DFT results

compound	space group	theory	lowest ω_opt(Γ) (< 0 if imaginary) [cm⁻¹]	mean high-frequency relative permittivity	isotropically averaged refractive index n(λ → ∞)
yttrium lutetium niobium oxide (YLuNb2O8)	Cm, no. 8	PBEsol	25.13	4.352	2.086